First-principles data

W self-diffusion along the Σ9 (221)[1-10] symmetric tilt grain boundary in bcc W
functional: r²SCAN
remark: this method missed its lab check; may depend on the cell's width
W self-interstitial migration energy along [1-10]: 2.55 eV
W self-interstitial migration energy along [11-4]: 2.55 eV